Simulation summary

crystal  system  theory  remark  result
indium zinc oxide (amorphous, 5 In per 1 Zn)  H atom (neighbours In at 1.87 Å (which has 4 O), In at 2.11 Å (5 O), In at 2.19 Å (5 O); nearest O at 2.54 and 2.57 Å) at an O vacancy holding two H (charge +1; as two H on metals; the missing O was bonded to 3 In; nearest metals In at 2.1 Å, In at 2.1 Å, In at 2.2 Å, Zn at 3.3 Å and Zn at 3.4 Å)  HSE06 on r2SCAN geometries  a learned potential made the glass; the structure isn't a minimum in HSE06; this form is never the stable one in HSE06  ¹H a_iso 8.2 MHz; smallest-magnitude principal value of the ¹H hyperfine tensor 5.7 MHz; ¹H A-tensor principal value (middle by absolute value) 6.7 MHz; principal ¹H hyperfine coupling constant of greatest magnitude 12.2 MHz
gaseous Ru(C2H4)  name: (ethylene)ruthenium  ωB97M-V//ωB97X-D3(BJ)  -  proportion of Ru 4d character in the vertically ionised molecular orbital 97 %; r_rms of the orbital vacated on vertical ionisation 1.1 Å
SiH2CH3* on Si-terminated Mo3Si(110)  -  rev-vdW-DF2  this method missed its lab check  formation energy taking CH4(g), SiH4(g) and H2(g) as reference states -1.08 eV
Mg_Mo defect 3.1 Å beneath the Si-terminated surface of tetragonal MoSi2(112)  -  r2SCAN+rVV10 on rescaled rev-vdW-DF2 geometries  the same calculation in rev-vdW-DF2 missed its lab check on pure metals; a host atom moved far off its site  Mg_Mo defect formation energy with chemical potentials from solid Mg and solid Mo 2.86 eV; impurity segregation energy, E(this site) − E(same site type 5.0 Å deep) -0.38 eV